HSE06 ΔSCF on r2SCAN+rVV10 geometries predicts that an N atom (in C8H25HfN4; bonded to 2 C and Hf; one of 3 alike) of reacted Hf(NMe2)4 (turned into C8H25HfN4 (with H from the slab, on F)) on GaN(10-10), with one F on each top Ga and one H on each top N (areal coverage of 1.01 per square nanometer) (remark: not checked against measurements; other products may be lower) has a N 1s binding energy minus that of N bonded to 2 C and one Hf in Hf(NMe2)4 gas of 0.70 eV.

PBEsol ΔSCF on r2SCAN+rVV10 geometries predicts that an N atom (in C10H18HfNO; bonded to 2 C and Hf) of the adsorbed product of the step O-Hf(C5H5)(NMe2)2* + iPrOH → O-Hf(C5H5)(NMe2)(OiPr)* + HNMe2 (earlier: HfCp(NMe2)3 binds at O-H and loses NMe2 as HNMe2) on α-cristobalite SiO$_{2}$(101) with 4.9 Q³ silanols/nm² (areal coverage of 0.61 per square nanometer) (remark: not checked against measurements; the product may have lower forms) has a core-level shift of N 1s, referenced to N bonded to 2 C and Hf in isolated HfCp(NMe2)3, mean of 3 such atoms of 0.26 eV.

PBEsol ΔSCF on r2SCAN geometries predicts that Mg on Al's site next to Sc on Al's site in wurtzite AlN (space group P63mc) (charge -1, atom: N with 2 Al at 1.83 Å, 1 Sc at 2.00 Å and 1 Mg at 2.04 Å, 2.0 Å from the defect) (remark: such values missed their lab check) has a binding-energy shift of the N 1s photoemission peak from its position in the defect-free material of -1.37 eV.

HSE06 ΔSCF on r2SCAN+rVV10 geometries predicts that an N atom (in C4H13N2Si; bonded to 2 C and Si; one of 2 alike) of the adsorbed product of the step Si-H* + SiH(NMe2)3 → Si-SiH(NMe2)2* + HNMe2 on H-terminated Si$_{0.5}$Ge$_{0.5}$(100)-(2×1) (one H per dimer atom) (areal coverage of 0.82 per square nanometer) (remark: not checked against measurements; one random arrangement of the alloy; the product may have lower forms) has a N 1s XPS chemical shift vs. gas-phase SiH[N(CH3)2]3 (N bonded to 2 C and Si) of -0.91 eV.